Computed values

r2SCAN+U predicts that LaBiMg17O20 in P21/m has a mass per unit volume of 4.45 g/cm3 and an E$_{compound}$ − E$_{competing}$ phases of 41 meV atom⁻¹.
r2SCAN meta-GGA gives Na6Mg2Al2HfSnO12 in C2 a mass per unit volume of 4.71 g/cm3, an E$_{compound}$ − E$_{competing}$ phases of 40 meV atom⁻¹ and an E$_{coh}$ of 5.12 eV per atom.